Compound  Symmetry  Theory  Result
Ba2Sr3Al5Sn  P-6m2, #187  r2SCAN  electrons per atom (filled shells, Ba 5p) 5.9; band centre from the Fermi level (filled shells, Ba 5p) -13.58 eV; electrons per atom (filled shells, Al 3p) 2.6; band centre from the Fermi level (filled shells, Al 3p) -2.12 eV; electrons per atom (filled shells, Sn 5s) 1.7; band centre from the Fermi level (filled shells, Sn 5s) -6.48 eV
Ba2Bi2CuMgF14  C2/c, #15  r2SCAN+U  field gradient Vzz (Ba) 7.31 ×10²¹ V/m²; field gradient's asymmetry (Ba) 0.39; quadrupole coupling size (Ba) 41.7 MHz; highest NQR line (Ba) 21.4 MHz; field gradient Vzz (Bi) -16.1 ×10²¹ V/m²; field gradient's asymmetry (Bi) 0.72